Computed values

rhombohedral Ca3Au4 (space group R-3), silver incorporated on the gold sublattice (site 1 of 3), substitution level 1/16 by GAM -> density of electronic states g(E) within roughly 0.4 eV on either side of the Fermi level 0.434 states/eV per atom
monoclinic CaIrO4 (space group P2_1/c), platinum incorporated on the iridium sublattice, substitution level 1/4 by DFT (r2SCAN) -> density of electronic states g(E) within roughly 0.4 eV on either side of the Fermi level 0.430 states/eV per atom, spin polarization ratio near the Fermi energy 44.86 %, total magnetization of the cell 3.001 μB, largest local magnetic moment (spin contribution) 0.955 μB
tetragonal CuAl4 (space group I4/mmm), germanium incorporated on the aluminum sublattice (next to 8 Al and 4 Cu), x_Ge = 5% by DFT (r2SCAN) -> density of electronic states g(E) within roughly 0.4 eV on either side of the Fermi level 0.309 states/eV per atom
trigonal Pd2Ge (space group P31m) by vdW-DF3-opt2 -> density of electronic states g(E) within roughly 0.4 eV on either side of the Fermi level 0.241 states/eV per atom
hexagonal Ba4PdCuZn2 (space group P-6m2), gold incorporated on the palladium sublattice, substitution level 1/4 by DFT-PBEsol -> density of electronic states g(E) within roughly 0.4 eV on either side of the Fermi level 0.830 states/eV per atom
TaSn4Se10 (space group P-3m1), Cl substituting for Se (site 2 of 5), 1 in 30 by r2SCAN-L -> density of electronic states g(E) within roughly 0.4 eV on either side of the Fermi level 0.281 states/eV per atom
tetragonal Ti2ZrCoRh2 (space group I4mm) by hybrid DFT (HSE06) -> density of electronic states g(E) within roughly 0.4 eV on either side of the Fermi level 0.420 states/eV per atom, spin polarization ratio near the Fermi energy 23.90 %
monoclinic Hf3Rh2NiGa2Al (space group Cm), neutral hafnium vacancy (site 2 of 2), 27 atoms per supercell by DFT (r2SCAN) -> density of electronic states g(E) within roughly 0.4 eV on either side of the Fermi level 0.549 states/eV per atom
hexagonal HfRh6Ge3P (space group P-6m2), neutral hydrogen interstitial, 33 atoms per supercell by r2SCAN-L -> density of electronic states g(E) within roughly 0.4 eV on either side of the Fermi level 0.457 states/eV per atom
monoclinic Ag2Cu (space group C2/m), cadmium incorporated on the silver sublattice (site 3 of 3), substitution level 1/24 by hybrid DFT (HSE06) -> density of electronic states g(E) within roughly 0.4 eV on either side of the Fermi level 0.235 states/eV per atom
monoclinic Ni2CuTe4S2 (space group Cm) by SG4 -> density of electronic states g(E) within roughly 0.4 eV on either side of the Fermi level 0.573 states/eV per atom
rhombohedral Ca3TaNb3N8 (space group R-3m), phosphorus incorporated on the nitrogen sublattice (3-fold site), x_P = 12.5% by BLYP -> density of electronic states g(E) within roughly 0.4 eV on either side of the Fermi level 0.284 states/eV per atom
monoclinic ZrMo2B4 (space group C2/m), tantalum incorporated on the molybdenum sublattice, substitution level 1/10 by DFT (r2SCAN) -> density of electronic states g(E) within roughly 0.4 eV on either side of the Fermi level 0.328 states/eV per atom
TaRuPd2 (space group P4/mmm) by vdW-DF3-opt1 -> density of electronic states g(E) within roughly 0.4 eV on either side of the Fermi level 0.669 states/eV per atom
tetragonal La2Pd4As3P (space group P-4m2), silver incorporated on the palladium sublattice (site 1 of 3), substitution level 1/16 by HISS -> density of electronic states g(E) within roughly 0.4 eV on either side of the Fermi level 0.255 states/eV per atom
cubic Ti4As3 (space group I-43d), zinc incorporated on the arsenic sublattice, substitution level 1/12 by DFT (r2SCAN) -> density of electronic states g(E) within roughly 0.4 eV on either side of the Fermi level 0.686 states/eV per atom